Q: What does SCAN+rVV10 give for Sr₂Ag₆Al₃Ga intermetallic (P6̄m2) (remark: doubtful)?
A: The electronic density of states near the Fermi level (within about 0.4 eV) is 0.418 states/eV per atom.

Task: estimate the DFT (r2SCAN) result for CuTi2SbP2 (Pmm2).
Answer: electronic density of states near the Fermi level (within about 0.4 eV) 0.642 states/eV per atom, Γ-point frequency of the computational cell's topmost phonon branch 319.0 cm-1 and CuTi₂Sb₃–CuTi₂P₃ mixing energy (P4̄m2 endmembers as reference) 91.56 meV per atom

Q: What does DFT (PBEsol) give for Pd₂CuZn intermetallic (P1̄)?
A: The electronic density of states near the Fermi level (within about 0.4 eV) is 0.449 states/eV per atom.

Task: estimate the DFT (PBEsol) result for RhPdZnIn intermetallic (Cmm2).
Answer: electronic density of states near the Fermi level (within about 0.4 eV) 0.316 states/eV per atom and Γ-point frequency of the computational cell's topmost phonon branch 215.9 cm-1

Task: estimate the optB88-vdW result for ordered Hf₁.₅Zr₀.₅S (P3̄m1).
Answer: electronic density of states near the Fermi level (within about 0.4 eV) 0.354 states/eV per atom

Q: What does HSEsol give for Mn2Pt3Cu (P4/mmm)?
A: The electronic density of states near the Fermi level (within about 0.4 eV) is 0.291 states/eV per atom and the largest on-site spin moment is 4.330 μ_B.

Q: What does DFT (PBEsol) give for VW3 (I4/mmm)?
A: The electronic density of states near the Fermi level (within about 0.4 eV) is 0.450 states/eV per atom.

Q: What does r2SCAN+SOC give for Nb₂MoTaTi₂C₆ (C2)?
A: The electronic density of states near the Fermi level (within about 0.4 eV) is 0.326 states/eV per atom.

Task: estimate the DFT (PBEsol) result for NiAu2Ag (Cm).
Answer: electronic density of states near the Fermi level (within about 0.4 eV) 0.853 states/eV per atom, modulus of rigidity (Hill average) 36.77 GPa, isotropic Young's modulus in the Voigt–Reuss–Hill (VRH) scheme 102.7 GPa, Γ-point frequency of the computational cell's topmost phonon branch 208.1 cm-1, Poisson's ratio (Hill) 0.397 and aggregate compressional wave velocity V_P 3.764 km/s

Task: estimate the HISS result for Mg4Mn4Si3Ge (I4mm) (+1.5% uniaxial strain along [110]) (remark: not the ground state).
Answer: electronic density of states near the Fermi level (within about 0.4 eV) 0.236 states/eV per atom, degree of spin polarisation around E_F -16.45 % and largest on-site spin moment 4.355 μ_B

Task: estimate the hybrid DFT (HSE06) result for NbW intermetallic (Imma).
Answer: electronic density of states near the Fermi level (within about 0.4 eV) 0.621 states/eV per atom

Task: estimate the HISS result for In₂Ge₂Ga₂TeSe₅ (Amm2).
Answer: electronic density of states near the Fermi level (within about 0.4 eV) 0.216 states/eV per atom